Within DFT (PBE), CoNi2Si6(001) surface in Immm (17.0 Å film) is found to have a density of electronic states g(E) within roughly 0.2 eV on either side of the Fermi level of 0.164 states/eV per atom.
Ta5As4(110) surface in I4/m (20.8 Å film) was studied in DFT (PBE), where its density of electronic states g(E) within roughly 0.2 eV on either side of the Fermi level equals 0.407 states/eV per atom.
Pd2Ga(001) surface in Pnma (3.9 Å film) was studied in r2SCAN+rVV10, where its density of electronic states g(E) within roughly 0.2 eV on either side of the Fermi level equals 0.540 states/eV per atom.
The (0001) surface of CoIr2 in P-3m1 (6.4 Å film) was studied in DFT (PBEsol) (remark: doubtful), where its density of electronic states g(E) within roughly 0.2 eV on either side of the Fermi level equals 1.642 states/eV per atom.
The (11-20) surface of γ-MoC in P-6m2 (7.3 Å film) was studied in DFT-LDA, where its density of electronic states g(E) within roughly 0.2 eV on either side of the Fermi level equals 0.479 states/eV per atom.
The (110) surface of TiNbC2 in P4/mmm (4.4 Å film) was studied in DFT (PBE), where its density of electronic states g(E) within roughly 0.2 eV on either side of the Fermi level equals 0.377 states/eV per atom.
Within rev-vdW-DF2, a nanosheet of Fe2VSe4 in C2/m (2 layers) is found to have a density of electronic states g(E) within roughly 0.2 eV on either side of the Fermi level of 0.678 states/eV per atom, a spin polarization near the Fermi level of -9.17 % and a maximum spin magnetic moment on a single atom of 2.325 μ_B.
Within r2SCAN meta-GGA, trimanganese silicide (Mn3Si) in Fm-3m is found to have a density of electronic states g(E) within roughly 0.2 eV on either side of the Fermi level of 0.451 states/eV per atom, an average electron speed at the Fermi level of 2.863 10⁵ m/s, a spin polarization near the Fermi level of -87.35 % and a maximum spin magnetic moment on a single atom of 1.709 μ_B. When it is measured, the ordered moment is 1.72 μB (DO3, for Mn, B site).